First-principles data

At the r²SCAN level, rhombohedral ScTi4Si2N8 in R-3m shows an atomic volume of 10.1 Å^3/atom. At the r²SCAN+rVV10 level, cubic TlLaHg6Ti8O24 in Pm-3 shows an atomic volume of 11.5 Å^3/atom.